First-principles data

r²SCAN gives FrTl2TaO4 (space group I-42m) a mean electron effective mass of 0.44 electron masses.
r²SCAN predicts that LaY3Se6 (space group Fdd2) has a mean electron effective mass of 0.48 electron masses.